Simulation summary

r²SCAN molecular dynamics gives one impact of a neutral 25 eV F atom on fluorinated m-HfO₂(-111) (18.3 F/nm²) (perpendicular incidence, target point 0.1 Å from the highest Hf, line 0.54 Å from F lying 1.8 Å above the top and 0.10 Å from Hf lying at the top, substrate at 0 K, depth zero at the host's highest atom and negative above it) (remark: one trajectory, not a mean) a nearest-neighbor distance d_NN of the projectile at 25.7 fs of 2.05 Å, a nearest-neighbor distance d_NN of the projectile at 33.2 fs of 1.74 Å, a nearest-neighbor distance d_NN of the projectile at 56.8 fs of 2.10 Å, a nearest-neighbor distance d_NN of the projectile at 114.6 fs of 2.07 Å, a nearest-neighbor distance d_NN of the projectile at 142.3 fs of 1.86 Å and a nearest-neighbor distance d_NN of the projectile at 225.9 fs of 1.94 Å.